{"formula": "ordered CdTe0.75Se0.25", "sg": "No. 215", "xc": "DFT-r2SCAN", "mixing enthalpy with respect to F-43m CdTe and F-43m CdSe [meV atom⁻¹]": 10.66}